First-principles data

r2SCAN ΔSCF on r2SCAN+rVV10 geometries run on Mo(110) with half a monolayer of O adsorbed at three-fold hollows in a (2×1) pattern, C atom (bonded to H, 2 C and Ru; one of 5 alike) of intact adsorbed RuCpEt(CO)2, areal coverage of 0.89 per square nanometer (remark: its lab check passed, but had no case like this) finished: core-level C 1s binding energy (from the Fermi level, calibrated to one measured line) = 284.53 eV
RPBE ΔSCF on r2SCAN+rVV10 geometries run on gaseous chlorodimethylaluminium dimer ([AlMe2Cl]2), C atom (bonded to 3 H and Al; one of 4 alike), free molecule (remark: its lab check passed, but lacked some of these elements) finished: core-level C 1s binding energy (from the vacuum level, calibrated to one measured line) = 289.50 eV, core-level C 1s binding-energy shift (relative to C bonded to 4 H in gaseous CH4) = -1.34 eV
HSE06 ΔSCF on r2SCAN+rVV10 geometries run on amorphous SiO2 bearing 4.1 silicon-bound CH3 groups per square nanometer, C atom (in C2H4; bonded to 2 H and C, and to C of the surface) of reacted C2H4 (turned into C3H7 (with CH3 from the slab, on Si)), areal coverage of 0.69 per square nanometer (remark: its lab check passed, but had no case like this; one small patch, and a learned potential made the glass; other products may be lower) finished: core-level C 1s binding energy (from the vacuum level of the adsorbate-free surface, calibrated to one measured line) = 289.85 eV
PBEsol ΔSCF on r2SCAN+rVV10 geometries run on gaseous (diethylamino)silane (SiH3(NEt2)), C atom (bonded to 2 H, N and C; one of 2 alike), free molecule finished: core-level C 1s binding energy (from the vacuum level, calibrated to one measured line) = 291.40 eV, core-level C 1s binding-energy shift (relative to C bonded to 4 H in gaseous CH4) = 0.56 eV